Calculated properties

Compound	Space group	Method	Result	experiment
HfPdAu	I4mm	PET-OMat-S (machine-learned potential)	lowest optical phonon at the zone centre (negative if imaginary) 113.2 cm⁻¹	-
Nb2WSi3C6	P3m1	optB86b-vdW	density of states within about 0.4 eV of the Fermi level 0.303 states/eV per atom	-
Rh5CoAl6	Cmmm	DFT-r2SCAN	density of states within about 0.4 eV of the Fermi level 0.328 states/eV per atom; shear modulus (Hill average) 116.8 GPa; Young's modulus (Hill average) 295.8 GPa; Poisson's ratio (Hill average) 0.267; longitudinal speed of sound in a polycrystal 6.824 km/s; transverse speed of sound in a polycrystal 3.850 km/s	-
Sr3Sb2P	P-62m	DFT-PBEsol	formation energy -1.0 eV/atom	-
GaSe2	P1	DFT-HSE06	bulk modulus 20 GPa	-
Hf4MoIr3	I4/mmm	rev-vdW-DF2	formation energy -0.8 eV/atom	-
NbZr2N	Immm	MACE-MPA-0 (machine-learned potential)	volume 17 Å³/atom	-
MnAl	Pm-3m	LAK	density of states within about 0.2 eV of the Fermi level 0.467 states/eV per atom; mean Fermi velocity 5.729 10⁵ m/s; spin polarisation near the Fermi level -49.85 %; largest spin moment on one atom 3.497 μB	MnAl (τ, P4/mmm): ordered moment = 1.94 μB (for Mn)